With SevenNet-l3i5 (machine-learned potential), we obtain for YInGa2O6 (Cm) (remark: without LO-TO splitting) a highest zone-center phonon of 652 cm-1. Calculations on arsenic pentoxide (No. 43) with DFT (PBEsol) (remark: doubtful) yield a hole mass (harmonic mean over directions) of 7.518 m_e. Calculations on Mo2RuCuAl8 (No. 25) with DFT (PBEsol) yield a density of states within about 0.4 eV of the Fermi level of 0.470 states/eV per atom. Calculations on CuAu-ordered AlGaAs2 (P-4m2) (-1.5% biaxial strain in the (110) plane) with DFT (PBE) (remark: doubtful) yield a mean electronic relative permittivity of 11.78.